1. bare Ru(0001), HfCl4 adsorbed on a full inhibitor layer of 1,2,4-triazole (bound by triazole → C2H3N3*; 3.8 per nm²), less one molecule per cell,, 1.57 nm² cell: transition-state theory on r²SCAN+rVV10 (remark: not checked against measurements; with estimated vibrations) Arrhenius E<sub>a</sub> for molecular desorption at 250 °C 2.74 eV, log₁₀ of the Arrhenius prefactor for desorption of the intact molecule, in s⁻¹, at 250 °C 17.6, log10(k<sub>des</sub>/s⁻¹) for molecular desorption at 150 °C -15.1, log10(k<sub>des</sub>/s⁻¹) for molecular desorption at 250 °C -8.8, log10(k<sub>des</sub>/s⁻¹) for molecular desorption at 350 °C -4.6